Simulation summary

Formula & Space group & System & Method & Result \\
\hline
ordered In0.375Ga0.625N & Pm, monoclinic & +0.5% biaxial strain in the (001) plane & PW91 & E_strain 0.567 meV atom⁻¹; avg. in-plane stress (+ = tension) 1.341 GPa \\
WMoSe3Te & P3m1 & -3% uniaxial strain along [1-100] & rev-vdW-DF2 & E_strain 10.57 meV atom⁻¹; σ (uniaxial, tension positive) -5.230 GPa \\